Computed values

DFT-PBEsol gives the (110) surface of Zr4NO (space group I41md) (5.4 Å film) a theoretical electronic band gap of 0.00 eV.
DFT-PBEsol predicts that the (100) MnAl₃ surface (space group P4₂/mnm, No. 136) (6.2 Å thick film) has an electron work function of 4.07 eV.
r2SCAN+rVV10 gives Hf₃NbN₄ (space group R-3m, No. 166) an electronic DOS in a window of about ±0.2 eV centered on the Fermi energy of 0.321 states/eV per atom.
DFT-PBEsol predicts that the (10-11) A-type Pu₂O₃ surface (8.5 Å thick film) has an E_surf of 1.03 J/m^2.
BEEF-vdW predicts that Ca₂Ir₃Si (space group R-3m, No. 166) has an electronic DOS in a window of about ±0.4 eV centered on the Fermi energy of 0.656 states/eV per atom.
DFT-HSE06 gives the (010) Sn₆S₂SeTe₃ surface (space group C2/m, No. 12) (12.9 Å thick film) (remark: doubtful: it includes the strain energy of another functional's geometry) an E_surf of 0.11 J/m^2.
DFT-HSE06 gives Rh₂Pt₄In₃Sn₅ (space group Pm, No. 6) an electronic DOS in a window of about ±0.4 eV centered on the Fermi energy of 0.299 states/eV per atom and a ΔH_mix relative to RhPt₂Sn₄ (R-3m) and RhPt₂In₄ (R-3m) of -28.61 meV per atom.
HISS gives neutral V_{Ta} in Zr₃Ta₂Ge₃ (space group P6₃/mcm, No. 193) (supercell size: 32 atoms) an electronic DOS in a window of about ±0.4 eV centered on the Fermi energy of 0.376 states/eV per atom.
DFT-PBEsol gives the (11-20) YNi₂Cu surface (space group R-3m, No. 166) (8.1 Å thick film) an electronic DOS in a window of about ±0.2 eV centered on the Fermi energy of 0.621 states/eV per atom.
DFT-PBEsol gives Co_{Fe} (site 2 of 2) in Fe₄Pt₃Ni₇ (space group P4/mmm, No. 123) (25% Co-doped) a unit-cell edge length a of 2.584 Å, a unit-cell edge length c of 24.62 Å, an average nearest-neighbor distance at the 12-coordinate dopant site of 2.494 Å and a ΔV/V (per-atom volumes) of -0.430 %.
PET-MAD-S 1.6 (machine-learned potential) predicts that the (001) Ir₄InSe₈ surface (space group F-43m, No. 216) (5.3 Å thick film) has an E_surf of 0.56 J/m^2.
DFT-PBEsol gives Y₂LuScO₆ (space group P2₁/c, No. 14) a Debye temperature from elastic wave velocities of 503.0 K.